First-principles data

HSE06 hybrid DFT gives Fe on Al's site in wurtzite AlN [P63mc] (charge 0, spin 5/2, about C3v symmetry, nucleus: Al with 4 N at 1.89 to 1.90 Å, 4.97 Å from the atom with the most spin) (remark: the isotropic part lacks core polarization) a principal ²⁷Al hyperfine coupling of smallest magnitude of 0.07 MHz, an intermediate-magnitude principal component of A(²⁷Al) of 0.07 MHz and a largest-magnitude principal component of A(²⁷Al) of 0.66 MHz.

HSE06 hybrid DFT predicts that O-site N next to an Al-site vacancy in θ-Al2O3 [C2/m, #12] (charge -3, spin 1/2, on the Al site with 4 O at a mean 1.77 Å and the O site with 3 Al at a mean 1.83 Å, about Cs symmetry, nucleus: Al with 4 O at 1.76 to 1.83 Å, 2.47 Å from the atom with the most spin, mean of 2 alike) (remark: the isotropic part lacks core polarization) has a principal ²⁷Al hyperfine coupling of smallest magnitude of -4.03 MHz, an intermediate-magnitude principal component of A(²⁷Al) of -5.89 MHz and a largest-magnitude principal component of A(²⁷Al) of -6.14 MHz.